Simulation summary

crystal, space group, case, method, result
Sc2Au2Cd3, R-3m, "biaxial ε∥ = -3.6%, (0001) plane", r2SCAN, perpendicular strain ε⊥ along the (0001) normal 3.422 %
Ta4Au, Fmmm, -, MACE-MPA-0 (machine-learned potential), arithmetic mean of the Voigt and Reuss shear moduli 54.92 GPa; E_VRH 150.9 GPa; Poisson's ratio (Voigt–Reuss–Hill average) 0.374; polycrystalline longitudinal sound velocity 4.020 km s⁻¹; transverse elastic wave velocity in the polycrystal 1.806 km s⁻¹; elastic Debye temperature θD 230.7 K